The (10-10) surface of MgS (P63mc) (10.4 Å film) was studied in PBE0@PBE, where its computed energy gap equals 4.2 eV.

Within SCC-DFTB (tight binding), the (11-20) surface of Ag (R-3m) (5.7 Å film) is found to have a DOS near E_F (about ±0.2 eV) of 0.336 states/eV per atom.

Within PBEsol, InGa3O6 (No. 146) is found to have an a of 5.130 angstrom, a c-axis length of 13.69 angstrom, a crystallographic density D_x of 6.707 g/cm^3, a mean distance to the closest neighbouring atom of 1.955 angstrom and an average nearest-neighbor distance around Ga (CN = 6) of 2.014 angstrom.

A neutral O interstitial in NbPO5 (No. 129) (28 atoms/cell) was studied in PBEsol, where its maximum host-atom displacement Δr_max equals 0.515 angstrom.

Mg2GeSnN4 (No. 7) was studied in optB88-vdW, where its computed energy gap equals 2.1 eV.

Within PBE, the (010) surface plane of GaAl2AsSb2 (No. 44) (film thickness 6.4 Å) is found to have a CBM depth below vacuum of 4.8 eV.

The (0001) surface of corundum-type Ti2O3 (R-3c) (9.3 Å film) was studied in MACE-MPA-0 (machine-learned potential), where its specific surface energy equals 1.2 J/m^2.

Within PBEsol, the (110) surface of CoPd2Ni2 (I4mm) (7.4 Å film) is found to have a total magnetic moment per atom of 0.8 Bohr magnetons per atom.

Within PBEsol, a (10-10) slab of GaN (~8 Å thick, outermost Ga replaced by Al) is found to have an ionization potential of 5.5 eV.

Within optB88-vdW, a neutral Te-on-Se antisite (site 1 of 3) in a sheet of InSb3Se3Te3 (20-atom cell) (remark: doubtful) is found to have an ionization potential of 5.5 eV.

Within r2SCAN+rVV10, the neutral Cs vacancy in CsK3IBr3 (No. 221) (32 atoms/cell) is found to have a net magnetic moment of the simulation cell (spin only) of 1 Bohr magnetons and a maximum spin magnetic moment on a single atom of 0.099 Bohr magnetons.

CdBe4Se5 (No. 119) was studied in PBEsol, where its E_form equals -0.7 eV/atom.

Within r²SCAN, the (11-20) surface plane of Li4AuCuSb2 (No. 160) (film thickness 11.3 Å) is found to have an ionization potential of 3.6 eV.

Within r²SCAN, wurtzite MgTe is found to have a computed smallest direct gap of 3.159 eV. Experiment gives it a band gap of 3.49 eV (β, wurtzite, direct).

A sheet of 2H-LaBr2 (P63/mmc) (1 layer) was studied in LDA, where its cleavage energy E_cl equals 0.2 J/m^2.

Within r2SCAN+SOC, the (001) surface plane of NaCl-type HfC (film thickness 13.9 Å) is found to have a computed energy gap of 0.0 eV.